Simulation summary

crystal & space group & system & theory & remark & result \\
\hline
Hf$_{2}$Si & I4/mcm & In incorporated on the Si sublattice, 1 in 8 & hybrid DFT (HSE06) & - & substitution energy 2.48 eV \\
AuGaBrI$_{3}$ & P1 & free-standing 2D crystal, 1 layer & PET-OMat-S+D3(BJ) (machine-learned potential) & - & formation energy -0.54 eV/atom \\
CaMnSb$_{2}$ & P4/nmm & - & optB86b-vdW & not the ground state; doubtful: it includes the strain energy of another functional's geometry & formation energy -0.41 eV/atom \\
Sc$_{4}$TiN$_{5}$ & I4/mmm & - & PET-OMAD-S (machine-learned potential) & - & volume 10.7 Å³/atom \\
MnFePtNi$_{3}$ & P4mm & - & DFT (PBEsol) & - & elastic constant C13 177.2 GPa; elastic constant C33 254.4 GPa; elastic constant C44 118.0 GPa; largest spin moment on one atom 3.253 μB; Poisson's ratio (Hill average) 0.322; longitudinal speed of sound in a polycrystal 5.079 km/s \\
MoFe$_{4}$ & P$\bar{1}$ & - & EAM (force field) & - & bulk modulus 184 GPa \\
Cu2SiTe3 & Imm2 & (100) surface, 8.4 Å film & vdW-DF3-opt1 & doubtful: it includes the strain energy of another functional's geometry & surface energy 0.43 J/m2 \\
SrPd2Bi & R-3m & neutral Sr vacancy, 32-atom cell, from the pure elements & DFT (r2SCAN) & - & formation energy 3.41 eV \\
SrCuBi & R3m & (11$\bar{2}$0) surface plane, 6.9 Å film & r2SCAN+SOC & - & ionization energy 3.63 eV \\
LiCrBr$_{4}$ & P2/m & - & PBEsol+SOC & doubtful & hole mass (harmonic mean over directions) 1.379 m_e \\
Hf$_{4}$Ni$_{4}$BiSb$_{3}$ & Fmm2 & - & PBEsol+DMFT & - & calculated band gap 0.00 eV \\
TiMo$_{8}$ & C2/m & (010) surface plane, 8.8 Å film & N12 & - & density of states within about 0.2 eV of the Fermi level 0.908 states/eV per atom \\
SrZn$_{2}$Al$_{6}$ & P4/mmm & neutral Sr monovacancy, 36-atom cell & DFT (r2SCAN) & - & mean outward shift of the defect site's first shell of neighbours -0.045 Å; largest shift of a host atom 0.110 Å \\
TiNiSi$_{4}$ & C2/m & neutral Ti-on-Ni antisite defect, 36-atom cell, from the pure elements & MACE-MPA-0 (machine-learned potential) & - & formation energy 1.71 eV \\
BaBiBO$_{4}$ & C2/m & (001) surface plane, 12.8 Å film & hybrid DFT (HSE06) & - & mean distance to the nearest neighbour 1.748 Å; distance between the film's outermost nuclei 10.79 Å; shortest distance between two atoms 1.364 Å \\
NiAg2Cu4 & I4mm & (100) surface, 5.5 Å film & MACE-MPA-0 (machine-learned potential) & doubtful: the cells may differ in a second way, such as a distortion that only some of them made, so their differences needn't come from the stated change & surface energy 1.23 J/m2 \\